DFT results

r²SCAN gives L12 TaRh3 in Pm-3m (+4.5% shear strain between [110] and [001]) an average distance from each atom to its closest neighbor of 2.689 angstrom, a shortest bond length from Ta to its first coordination sphere of 2.689 angstrom and a first-shell Ta bond distance (max.) of 2.776 angstrom. GGA-PBEsol gives tetragonal Hf2PdAg in P4/mmm (on the lattice of Lu2PdAg) an average distance from each atom to its closest neighbor of 2.960 angstrom and an average Hf-site bond length (14 nearest neighbors) of 3.184 angstrom.